Computed values

When NiAs-type IrSb is calculated with r²SCAN, the formation enthalpy is -0.2 eV atom⁻¹.
When AgCuIn2Se4 (space group I-4) is calculated with r2SCAN+rVV10, the occupation n_4d per Ag atom is 9.8, the centroid of the occupied Ag 4d PDOS (E_VBM = 0) is -3.57 eV, the occupation n_3d per Cu atom is 9.8, the centroid of the occupied Cu 3d PDOS (E_VBM = 0) is -1.62 eV, the occupation n_5s per In atom is 1.0 and the centroid of the occupied In 5s PDOS (E_VBM = 0) is -6.55 eV.